Computed values

Crystal	Symmetry	Theory	Result
NaLiSn2Br6	R3	HISS+SOC	elastic stiffness constant C13 4.95 GPa; elastic stiffness constant C33 12.01 GPa; elastic stiffness constant C44 4.48 GPa; Poisson's ratio ν_H in the Hill approximation 0.302; polycrystalline longitudinal sound velocity 1.966 km/s; polycrystalline transverse sound velocity 1.047 km/s
NaCa2PO	P4/mmm, no. 123	PBEsol	elastic stiffness constant C13 18.67 GPa; elastic stiffness constant C33 144.8 GPa; elastic stiffness constant C44 40.23 GPa; Poisson's ratio ν_H in the Hill approximation 0.193; polycrystalline longitudinal sound velocity 7.013 km/s; polycrystalline transverse sound velocity 4.327 km/s
Cu2HgI4	P-42m, no. 111	PBEsol	elastic stiffness constant C13 18.02 GPa; elastic stiffness constant C33 28.53 GPa; elastic stiffness constant C44 12.93 GPa; Poisson's ratio ν_H in the Hill approximation 0.308; polycrystalline longitudinal sound velocity 2.435 km/s; polycrystalline transverse sound velocity 1.283 km/s
BaLiCuSi	R3m	PBEsol	elastic stiffness constant C13 22.15 GPa; elastic stiffness constant C33 68.64 GPa; elastic stiffness constant C44 10.53 GPa; unscreened plasma energy averaged over polarisation directions 3.456 eV; Drude ħω_p (ab-plane component) 3.901 eV; bare c-axis plasma frequency ω_p,c 2.326 eV